DFT results

WRh3Al2 in P4/mmm, (110) surface, 12.1 Å film | HSE | workfunction 4.69 eV
RaO, (11-20) film, about 12 Å thick, with Ba for the outermost Ra | r²SCAN | EA 0.52 eV
KLiCu2Cl4 in I222 | MACE-MPA-0+D3(BJ) (machine-learned potential) | lowest Γ-point phonon frequency excluding acoustic modes (imaginary reported as negative) 53.56 cm⁻¹
rhombohedral InAl2BAs4 in R3m, rhombohedral | GGA-PBEsol | single-crystal elastic constant C44 33.52 GPa | VRH Poisson's ratio 0.290 | empirical Vickers hardness estimate 5.365 GPa | speed of sound (longitudinal, polycrystalline) 5.134 km s⁻¹ | polycrystalline shear wave velocity 2.790 km s⁻¹ | Debye temperature from elastic constants 331.8 K
IrPd3As8 in R-3, (0001) surface, 10.4 Å film | MGGAC | calculated bandgap 0.00 eV
orthorhombic BaNCOI in Pnma, orthorhombic, (001)-oriented surface, film thickness 11.8 Å | HSE12s | EA 1.47 eV
tetragonal Zr2AuAg in P4/mmm, tetragonal, (110)-oriented surface, film thickness 6.5 Å | HSEsol+SOC | electronic density of states near the Fermi level (within about 0.2 eV) 0.758 states/eV per atom
La2Cu5PdAl in Cm | r²SCAN | average Pd nearest-neighbor distance 2.638 angstrom | average Cu nearest-neighbor distance 2.492 angstrom
Co4NiCu2 in R-3m, (11-20) surface, 4.9 Å film | GGA-PBEsol | surface energy σ 2.60 J m⁻²
Ge7Si6C3 in R3m | PET-OMAD-S (machine-learned potential) | single-crystal elastic constant C44 44.82 GPa | VRH Poisson's ratio 0.277 | empirical Vickers hardness estimate 7.700 GPa
orthorhombic BiAsS3 in Pnma, orthorhombic, (001)-oriented surface, film thickness 19.5 Å | GGA-PBEsol | surface energy σ 0.17 J m⁻²
monoclinic In4Al3As4Sb3 in Cm, monoclinic, neutral V_In (next to 3 As and 1 Sb), supercell size: 42 atoms | r²SCAN (remark: doubtful) | total spin magnetic moment of the cell 0.048 μB | highest spin moment of any atom 0.008 μB
cubic AgSbTe2 in Fd-3m, cubic, (110)-oriented surface, film thickness 15.0 Å | PET-OMAD-S (machine-learned potential) | surface energy σ 0.26 J m⁻²
tetragonal AuCu2SiS4 in I-42m, tetragonal, neutral V_Au, supercell size: 32 atoms | MGGAC (remark: doubtful: the average over energy may be far from the value at the Fermi level itself, and can even change the other way) | electronic density of states near the Fermi level (within about 0.4 eV) 0.605 states/eV per atom
gamma-Nb5Si3, Pt_Si, 1 out of 12 | HSE | electronic density of states near the Fermi level (within about 0.4 eV) 0.500 states/eV per atom
orthorhombic VPt2Pd6 in Fmmm, orthorhombic | HSE | calculated bandgap 0.00 eV